When the MoSi2(110) surface step MoO2I2(a) → MoO2I(a) + I(a) (tetragonal phase, Mo/Si-terminated) is calculated with harmonic transition-state theory on r2SCAN+rVV10//rev-vdW-DF2 (remark: the same calculation in rev-vdW-DF2 missed its lab check on barriers; it probably has a faster way to split), the log10(k_1/s⁻¹), forward step, T = 200 °C is 10.2, the log10(k_1/s⁻¹), forward step, T = 300 °C is 10.5, the log10(k_1/s⁻¹), forward step, T = 400 °C is 10.8, the log₁₀(k_−1/s⁻¹), reverse step, per site with θ = 1 for each reacting adsorbate, T = 300 °C is 11.4 and the log10 of the reactive sticking probability at 300 °C is 0.0.
When an O atom (bonded to 2 In and 1 Ga at 1.80 to 2.25 Å) in non-crystalline In–Ga–Zn oxide with [In]:[Ga]:[Zn] = 1:2:1 (defect-free, quenched sample 7) is calculated with r2SCAN (remark: such values missed their lab check; a learned potential made the glass), the C_Q(¹⁷O) is 6.15 MHz and the asymmetry η_Q of the quadrupole coupling tensor is 0.44.
When Zn2SnO4 (P4122) with 3.12% of the Zn atoms replaced by In (7.7×10²⁰ cm⁻³) (periodic array of neutral dopants, site beside 6 O, at the undoped r2SCAN lattice, site symmetry 2, no spin-orbit coupling) is calculated with LAK on r2SCAN geometries (remark: not checked against measurements; another form is close in energy, and other methods may prefer it), the zone-folding-corrected Fermi velocity ratio v_F(doped)/v_F(undoped band) is 1, the unfolded spectral weight at the Fermi level is 99 %, the projection of the band onto In atoms at the Fermi surface is 2.0 % and the host band weight on the substitution site before doping (at the Fermi surface) is 0.6 %.
When Ca on Al's site next to Hf on Al's site in alpha-Al2O3 (space group R-3c) (charge +1, spin 1/2, about C1 symmetry, nucleus: O with 3 Al at 1.86 to 1.94 Å, 1 O at 2.12 Å and 1 Ca at 2.13 Å, 2.12 Å from the atom with the most spin) is calculated with DD-PBE0 on HSE06 geometries, the isotropic hyperfine parameter a for ¹⁷O is -77.7 MHz, the anisotropic part b of the ¹⁷O hyperfine interaction (A∥ = a_iso + 2b) is -74.4 MHz, the ¹⁷O quadrupolar coupling constant C_Q is -6.97 MHz and the spin density integrated over the atom's Voronoi cell is 0.442 electrons.
When a free-standing (111) film of 6 cation layers cut from cubic (fluorite, Fm-3m) CeO2 (1×2 cell, bare, doped with 1 Zr for Ce per 102 Å² cell, dopants in the middle layers) is calculated with PBEsol on r2SCAN+rVV10 geometries (remark: not checked against measurements), the solution energy (taking up monoclinic ZrO2 and giving off fluorite CeO2) is 0.590 eV per Zr and the absolute change in vacuum-level offset upon doping is 0.00 eV.
We ran r2SCAN on a Zn atom (bonded to 4 O; 3.80 Å from the defect) at an O vacancy holding one H (charge +1; as H on metal; the missing O was bonded to 3 In; nearest metals In at 1.9 Å, In at 2.0 Å, In at 2.1 Å, Zn at 3.5 Å and In at 3.5 Å) in amorphous In-Zn oxide (In:Zn = 5:1) (remark: not checked against measurements; a learned potential made the glass; without the cell's charged background, about 0.2 eV higher per unit of positive charge; with the core hole its sign may differ) and found that its initial-state Zn 1s core-level shift (CLS) from the mean Zn binding energy in the defect-free film is 0.19 eV and its initial-state Zn 1s core-level binding energy shift relative to the same atom in the defect-free structure is -0.11 eV.
We ran RPBE on r2SCAN geometries on a substitutional Bi impurity at the Co site in cubic CoSi2 (space group No. 225) (rich limits set by the pure elements or spontaneous vacancies, ignoring other compounds) (remark: not checked against measurements) and found that its Bi impurity formation energy in the Co-rich limit, referenced to bulk Bi is 5.02 eV and its Bi impurity formation energy in the Si-rich limit, referenced to bulk Bi is 3.78 eV.
We ran HSE06 on the Ga-H pair (Ga(Mg)–H(i)) in rocksalt MgO (in its lowest form at each charge) (remark: it may have changed its form; not checked against measurements) and found that its thermodynamic transition level 0/-2 above the valence band edge for +2% biaxial strain on (001), in the most stable defect orientation is 6.022 eV.
When a substitutional Cd impurity at the Zr site in m-O2Zr (net spin 1 μB at charge -1 and 0 μB at charge -2) is calculated with DD-r2SCAN + one-dimensional multiphonon theory with HSE06 coupling (remark: one charge is never the lowest (negative U); the carrier changes its orbital on the way; the host also self-traps holes; from an extrapolated curve; near or past the s-wave limit, so it only shows fast capture; such values missed their lab check badly, and real capture can be far faster), the direct multiphonon hole capture cross-section at 300 K, charge state -2 is 4.6e-14 cm².
When interstitial H in zinc-blende ZnS (space group F-43m) (charge -1, atom: Zn with 1 H at 1.78 Å, 4 S at 2.35 to 2.67 Å and 1 Zn at 2.99 Å, 1.8 Å from the defect) is calculated with r2SCAN ΔSCF (remark: such values missed their lab check, which had only other elements), the ΔE_B(Zn 2p) relative to the perfect crystal is -0.85 eV, the initial-state Zn 2p binding-energy shift with respect to the pristine crystal is -0.87 eV and the final-state contribution to the Zn 2p core-level shift relative to the perfect crystal is 0.02 eV.
When the Mg-P pair (Mg(Si)–P(C)) in 4H-CSi (4H polytype, charge 0, Cs but nearly C3v symmetry, local vibrational mode: the highest of 4, mostly of atoms other than the defect's Mg) is calculated with RPBE at r2SCAN's lattice (remark: may lie within the host's longitudinal optical band), the harmonic wavenumber ν̃ is 950 1/cm.
We ran DD-RSH-CAM on a substitutional Sr impurity at the In site in cubic ordered In0.25Al0.75P (space group No. 215) (an ordered alloy) and found that its d_NN(Sr–P) at q = -1 is 2.77 Å and its magnitude of the Sr displacement from its lattice site for defect charge -1 is 0.05 Å.
We ran r2SCAN+rVV10//rev-vdW-DF2 on the surface reaction N2O* → N2* + O* on the (111) face of rhodium at an initial methylcyclopentadienyl (MeCp) coverage of 1.9 nm⁻² (1.57 nm² cell) (remark: the same calculation in rev-vdW-DF2 missed its lab check on clean surfaces' barriers; the slab's lower magnetic state isn't used; the clean surface's cell may differ in width) and found that its coverage-induced shift of the transition-state energy from its clean-surface value, both relative to the gas phase is -0.30 eV.
When an O atom (neighbours Ga at 1.89 Å (which has 4 O), Ga at 1.97 Å (4 O), Zn at 2.10 Å (4 O), In at 2.19 Å (5 O); 2.48 Å from the defect) at an O vacancy holding one H (charge -1; as H on metal; the missing O was bonded to 2 In, 1 Ga and 1 Zn; nearest metals Zn at 2.0 Å, In at 2.2 Å, In at 2.3 Å, Ga at 2.5 Å and Ga at 3.3 Å) in non-crystalline In–Ga–Zn oxide with [In]:[Ga]:[Zn] = 4:1:1 is calculated with r2SCAN ΔSCF (remark: not checked against measurements; a learned potential made the glass; it may ionize in a larger cell; metals trap two of the electrons, and in HSE06 such forms are almost never as stable as charge +1; without the cell's charged background, about 0.2 eV higher per unit of positive charge), the XPS chemical shift ΔE_b of the O 1s level relative to its mean in the defect-free film is 1.03 eV.
We ran r2SCAN-D4//ωB97X-D3(BJ) (ωB97X-V for some structures) on the gas-phase ligand exchange Ru(acac)2(CO)2 + SiH2I2 → Ru(acac)I(CO)2 + SiH2IOC(CH3)(CHC(CH3)(O)) (acac: acetylacetonate) (remark: not checked against measurements) and found that its 298 K activation enthalpy for the singlet channel measured from the separated-reactant asymptote is 71.2 kJ mol⁻¹.
We ran r2SCAN on an In atom (bonded to 6 O; 2.13 Å from the defect) at an O vacancy (charge +2; the missing O was bonded to 1 In, 1 Ga and 1 Zn; nearest metals In at 2.1 Å, Ga at 2.4 Å, Zn at 2.7 Å, Ga at 3.6 Å and Ga at 3.7 Å) in amorphous InGaZnO4 (cooled at 3 K/ps) (remark: such values missed their lab check, which had only other elements; a learned potential made the glass; includes a lasting rearrangement of the glass) and found that its C_Q(¹¹⁵In) is 141 MHz and its asymmetry η_Q of the quadrupole coupling tensor is 0.80.
When He bound to the Ru vacancy in cubic RuSi (space group No. 221) (He next to 8 Si and 6 Ru, including the vacancy's formation, He taken from He gas, removed Ru referred to the pure element) is calculated with RPBE on rescaled r2SCAN geometries (remark: not checked against measurements), the dissolution energy neglecting zero-point vibrations is 3.71 eV and the energy of solution corrected for zero-point vibrations using r2SCAN frequencies is 3.83 eV.
We ran r2SCAN+rVV10 on a vacuum-separated Hf0.5Zr0.5O2 (111) slab containing 6 cation layers and constructed from the monoclinic structure (space group P21/c) (Hf and Zr in alternate planes, bare, doped with 2 Y for Hf and 1 O vacancy per 49 Å² cell, dopants in the middle layers) (remark: not checked against measurements; the k-mesh can miss a band edge) and found that its ionisation potential referenced to the higher of the two faces' vacuum levels is 7.12 eV, its ionisation energy on the lower-vacuum-level side is 6.88 eV, its higher-vacuum-level-side electron affinity is 3.12 eV, its electron affinity of the surface with the lower vacuum level is 2.88 eV and its computed electronic band gap (counting any surface states) is 4.0 eV.
We ran HSE06 on the Si-Ti pair (Si(N)–Ti(Si)) in beta-N4Si3 (space group No. 176) (charge +3, spin 1, on the N site with 3 Si at a mean 1.74 Å, about Cs symmetry, nucleus: Ti with 6 N at 2.47 to 2.61 Å and 3 Si at 2.71 to 2.80 Å, part of the defect and with the most spin) and found that its spin density integrated over the atom's Voronoi cell is 1.730 electrons, its PAW-sphere s spin population of the atom is 0.015 electrons, its atomic p spin population ρ_p (PAW sphere) is 0.010 electrons and its atomic d spin population ρ_d (PAW sphere) is 1.516 electrons.
We ran r2SCAN+rVV10 on Hf(NMe2)4 adsorbed on graphite(0001) (coverage 0.77 per nm², intact) (remark: not checked against measurements) and found that its ΔE_ads (negative means binding) is -0.78 eV.
When a Cl atom (bonded to Al of the surface) of reacted Si2Cl6 (split into Cl5Si2 (on Al) and Cl (on Al)) on clean Al(111) (coverage 0.91 per nm²) is calculated with RPBE ΔSCF on r2SCAN+rVV10 geometries (remark: its lab check passed, but had no case like this; other products may be lower), the Cl 2p3/2 core-level binding energy relative to E_F (calibrated against one experimental peak) is 198.18 eV.
We ran rev-vdW-DF2 on RhF6 on the Al/Rh-terminated RhAl(110) surface at an initial Rh adatom coverage of 15.8 nm⁻² (1.01 nm² cell) (remark: this method missed its lab check on clean surfaces; the surface itself rearranges; the program warned about an electronic state; an adsorbed state may be short-lived; it may split as it lands; the clean surface was searched harder than the layer) and found that its change in adsorption energy relative to the clean surface (positive = weaker binding) is 1.18 eV.
When the Sr-Ti pair (Sr(Hf)–Ti(Hf)) in monoclinic HfO2 (space group No. 14) (charge -1, spin 1/2, about C1 symmetry, nucleus: Hf with 7 O at 1.98 to 2.31 Å, 2.2 Å from the atom with the most spin) is calculated with HSE06 (remark: this charge is never the stable one), the spin density integrated over the atom's Voronoi cell is -0.014 electrons, the PAW-sphere s spin population of the atom is -0.001 electrons, the atomic p spin population ρ_p (PAW sphere) is -0.001 electrons and the atomic d spin population ρ_d (PAW sphere) is -0.013 electrons.
We ran DD-r2SCAN on a substitutional Ga impurity at the Ti site in rutile (O2Ti) (net spin 2 μB at charge +1 and 1 μB at charge 0) (remark: depends on the cell's size; the host also self-traps holes; from an extrapolated curve; such barriers missed their lab check, and real ones can be far lower) and found that its classical barrier for hole capture at charge state 0 (configuration-coordinate diagram) is 0.15 eV and its E_b (Marcus), hole capture, q = 0 is 0.15 eV.
When cubic ClNa (space group No. 225) (in tension along [110], other stresses relaxed) is calculated with RPBE (remark: past the first instability in r2SCAN), the true stress at 25% tensile strain is 3.50 GPa, the true stress at 27.5% tensile strain is 3.49 GPa, the true stress at 30% tensile strain is 3.43 GPa and the true stress at 32.5% tensile strain is 3.37 GPa.
When the aqueous cleavage of the Si-Si bond of Si(OH)3-SiH2F (a cluster model of silicon) by HF (3 further explicit waters, etchant at 1 mol/L, associative path) is calculated with DLPNO-CCSD(T)/CBS//B3LYP-D4 plus ωB97M-V/SMD solvation (remark: this method missed its lab check), the Gibbs free energy barrier at 25 °C (largest rise from the reactants or any preceding minimum) is 88.5 kJ mol⁻¹ and the log10 of the Eyring rate constant per bond (s⁻¹) at 25 °C and 1 M etchant is -2.7.
We ran r2SCAN+rVV10 on a short-circuited Pt(111)/wurtzite AlN(0001)/Pt(111) capacitor (8 cation planes thick, fcc Pt strained to fit the film, abrupt single-domain model, with 1 N removed and 1 O added for each outermost cation at its top interface, polarized away from the top interface) (remark: not checked against measurements) and found that its average out-of-plane polar cation–anion displacement in the bulk is 0.59 Å.
We ran PBEsol ΔSCF on r2SCAN+rVV10 geometries on an F atom (in F4W; bonded to W) of reacted WF6 (split into F4W (on Ta) and 2 × F (on Ta)) on clean Ta(110) (coverage 0.81 per nm²) (remark: its lab check passed, but had no case like this; other products may be lower) and found that its F 1s core-level binding energy relative to E_F (calibrated against one experimental peak) is 684.47 eV.
We ran HSE06 on Au on Si's site next to Bi on Si's site in diamond cubic Si (space group Fd-3m) (in its lowest form at each charge) and found that its E_f(strained) − E_f(unstrained) for q = -1 at E_F = E_VBM, hydrostatic ΔV/V_0 = -1.5% is 172 meV, its E_f(strained) − E_f(unstrained) for q = -1 at E_F = E_VBM, hydrostatic ΔV/V_0 = +1.5% is -170 meV, its change in defect formation energy at -2% biaxial strain in the (001) plane, most favorable orientation, charge state -1, Fermi level at the VBM is 101 meV, its change in defect formation energy at +2% biaxial strain in the (001) plane, most favorable orientation, charge state -1, Fermi level at the VBM is -560 meV, its formation enthalpy change of the defect in charge state -1 with uniaxial loading along [110] to -1% strain, preferred orientation, Fermi energy at the valence-band edge is -58 meV and its formation enthalpy change of the defect in charge state -1 with uniaxial loading along [110] to +1% strain, preferred orientation, Fermi energy at the valence-band edge is -155 meV.
We ran r2SCAN+rVV10 on the reaction Si-O + H2 → Si-H + H-O of one molecule with one Si-O bond in amorphous Hf2Si2O5N2 (at one 1.63 Å bond picked for a low product, with the attacked Si bonded to 1 O and 3 N, and the leaving O to 1 Si and 2 Hf at angles of 123° and 126° to the bond) (remark: a learned potential made the glass; the highest of 2 saddles; a higher saddle may lie on the way) and found that its zero-point vibrational energy (ZPVE) correction to the saddle-point energy relative to the free molecule and the gas-free glass is 0.28 eV.
When a shorted metal-ferroelectric-metal structure of Pca2_1 HfO2(001) with W(110) as top and bottom electrodes (8 cation planes thick, bcc W strained to fit the film, abrupt single-domain model, polarization counted from cubic fluorite, with 1/2 O added for each outermost cation at its top interface, at the top electrode) is calculated with LDA on r2SCAN+rVV10 geometries (remark: the same calculation in r2SCAN+rVV10 missed its lab check; includes any change in the interface's bonding), the Φ_n(P away from electrode) − Φ_n(P toward electrode) is -0.14 eV.
When an O atom (bonded to 2 In and 1 Ga; 2.82 Å from the defect) at interstitial H (charge -1; as a hydroxyl; nearest metals Ga at 2.3 Å, In at 2.3 Å, In at 2.6 Å, In at 2.9 Å and Ga at 2.9 Å) in amorphous In-Ga-Zn oxide (In:Ga:Zn = 3:2:1) is calculated with LAK on r2SCAN geometries (remark: such values missed their lab check; a learned potential made the glass; it may ionize in a larger cell; metals trap two of the electrons, and in HSE06 such forms are almost never as stable as charge +1), the C_Q(¹⁷O) is 5.33 MHz.